First-principles data

Task: estimate the EV93 result for the (11-20) surface of TlSbTeO6 [P312] (7.9 Å film).
Answer: ionization potential (IP) 6.71 eV

Task: estimate the DFT-HSE06 result for the (001) surface of CsTeSe3 [P21/c] (13.1 Å film).
Answer: ionization potential (IP) 4.17 eV

Q: What does DFT (LDA) give for a (010)-oriented surface of Zn3SeTe2 [#9] (thickness t = 18.8 Å)?
A: The ionization potential (IP) is 5.33 eV.

Task: estimate the LDA+U result for a 2D sheet of nickel bismuth fluoride (NiBi2F8).
Answer: ionization potential (IP) 8.64 eV

Task: estimate the DFT-PBEsol result for a (001)-oriented surface of cesium ozonide (CsO3) [#14] (thickness t = 7.7 Å).
Answer: ionization potential (IP) 3.96 eV

Q: What does r²SCAN+rVV10 give for a (010)-oriented surface of In3Ga2PAs4 [#8] (thickness t = 4.2 Å)?
A: The ionization potential (IP) is 5.45 eV.

Task: estimate the rVV10 result for a 2D sheet of diindium pentatelluride(II) (layer number N = 1).
Answer: ionization potential (IP) 5.12 eV

Q: What does PBEsol+D3(BJ) give for a sheet of InGaSSe2 [R3m] (1 layer) (remark: doubtful)?
A: The ionization potential (IP) is 4.75 eV.

Task: estimate the DFT-HSE06 result for a (100)-oriented surface of cadmium mercury oxide (Cd4HgO5) [#12] (thickness t = 9.6 Å).
Answer: ionization potential (IP) 5.31 eV

Task: estimate the DFT-HSE06 result for the (11-20) surface of RbScGeBr6 [P312] (3.5 Å film).
Answer: ionization potential (IP) 6.78 eV

Task: estimate the r²SCAN+D3(BJ) result for a (110)-oriented surface of RbPS3 [#71] (thickness t = 16.1 Å).
Answer: ionization potential (IP) 5.33 eV

Q: What does DFT-r2SCAN give for the (100) surface of Rb2UO4 [I4/mmm] (10.8 Å film)?
A: The ionization potential (IP) is 3.50 eV.